First-principles data

In the lab, undoped C (diamond, Fd-3m) shows a band gap of 5.5 eV (298 K). Calculations on a neutral H interstitial (H_{i}) in hexagonal diamond (carbon) (72-atom simulation cell) with SCC-DFTB (tight binding) (remark: doubtful) yield a calculated max. energy gap near EF of 3.687 eV.
Calculations on CdZnAl4O8 (Cm) with HSE06+D3(BJ) yield a calculated max. energy gap near EF of 3.681 eV and a calculated highest occupied to lowest unoccupied eigenvalue gap of 3.681 eV.